Crystal	Space group	Case	Method	Remark	¹⁹⁵Pt isotropic hyperfine constant [MHz]
wurtzite AlN	P6_3mc	platinum at the aluminum position, charge -1, spin 1, about Cs symmetry, nucleus: Pt with 4 N at 2.11 to 2.17 Å, part of the defect and with the most spin	DD-PBE0 on HSE06 geometries	transition-metal guests' couplings missed their lab check; much of the isotropic part may be the PAW potential's error; the orbital term is left out, and may be large	-681
hafnium zirconium oxide (HfZrO4)	Pc	platinum at the hafnium position, polar orthorhombic phase, Hf and Zr in alternate (001) planes, charge -3, spin 1/2, about C1 symmetry, nucleus: Pt with 3 O at 2.00 to 2.26 Å, 1 Zr at 2.77 Å and 1 Hf at 2.94 Å, part of the defect and with the most spin	PBEsol on HSE06 geometries	transition-metal guests' couplings missed their lab check; this charge is never the stable one; much of the isotropic part may be the PAW potential's error; the orbital term is left out, and may be large	3412